rev-vdW-DF2 gives Ni(Me-amd) adsorbed on Si-terminated NiSi2(111) precovered with 5.2 CH3 per nm² (1.15 nm² cell, Me-amd: N,N'-dimethylacetamidinate) a d(Ni_ads–Si_surf), shortest of 2.23 Å, a shortest adsorbate-surface Ni-Ni bond length of 2.59 Å, a d(N_ads–Si_surf), shortest of 1.85 Å, a max. C-N bond length (adsorbate) of 1.46 Å, a length of the C–C bond in the adsorbed state of 1.51 Å and a d(Ni–N) in the adsorbate of 1.92 Å.